[ωB97X-D3(BJ)] gas-phase oxidative addition CoCp(CO) + HBr → CoHCpBr(CO): entropy change from separated reactants to the triplet-path TS at 298 K and 1 bar = -133.2 J/(mol K), zero-point energy contribution to the activation enthalpy relative to the separated reactants on the triplet pathway = -0.4 kJ mol⁻¹